First-principles data

Calculations on KLa₂AlSe₅ in I4/mcm with HSE06 yield a calculated band gap of 1.47 eV.

Calculations on PdZrTe in P4/nmm with PBEsol yield a calculated band gap of 0.00 eV.

With r²SCAN+U+rVV10, we obtain for CaPbBi₂Mn₄Al₂O₁₆ in P1 a calculated band gap of 1.68 eV.

With HSE06, we obtain for In₄TeSe₃ in R-3m a calculated band gap of 1.03 eV.

With HSE06, we obtain for CdInPTe in R3m a calculated band gap of 0.59 eV.

With HSE06, we obtain for Ca₄Ni₃O₁₀ in C2/m a calculated band gap of 2.59 eV.

Calculations on ZnGaON in Pmn2₁ with HSE06 yield a calculated band gap of 2.57 eV.

With r²SCANh, we obtain for Cd₇TlP₁₆ in P1 a calculated band gap of 0.81 eV.

With vdW-DF-cx, we obtain for MoTe₂ in P-62c a calculated band gap of 0.97 eV. Experiment gives MoTe2 (phase not stated) a band gap of 1.0 eV (bulk).

Calculations on In2GaAs3 in Imm2 with HSE06 yield a calculated band gap of 0.53 eV.

With HSE06, we obtain for Hf23Ti8MoO64 in Cm a calculated band gap of 2.94 eV.

Calculations on InAl₃Te₆ in P3₁ with r²SCAN yield a calculated band gap of 1.37 eV.

Calculations on GdAg8Hg15ZnB7Se32 in P-4 with r²SCAN yield a calculated band gap of 0.38 eV.

With HSE06, we obtain for SrBi₂O₄ in I4/mmm a calculated band gap of 1.63 eV.

With HSE06, we obtain for Gd₃BiO₆ in R-3m a calculated band gap of 1.25 eV.

With HSE06, we obtain for Bi₄TeS₅ in P2/m a calculated band gap of 1.35 eV.

With r²SCAN, we obtain for HfZrAgH₃ in P4/nmm a calculated band gap of 0.00 eV.

Calculations on MgPt₂O₄(OH)₂ in P6₃/m with HSE06 yield a calculated band gap of 3.50 eV.

Calculations on BaLaInHfO₆ in Pc with HSE06 yield a calculated band gap of 5.73 eV.

With HSEsol, we obtain for CaCdBe(SO₄)F₄ in I-4m2 a calculated band gap of 6.61 eV.

With HSE06, we obtain for Na₂CuSbS₄ in I-4 a calculated band gap of 2.12 eV.

Calculations on BiSeS in Cmc2₁ with HSE06 yield a calculated band gap of 1.45 eV.

Calculations on RbGa₂AlF₈ in Cmme with HSE06 yield a calculated band gap of 5.38 eV.

Calculations on Cs₃TlW₂S₈ in Pc with HSE06+D3 yield a calculated band gap of 2.89 eV.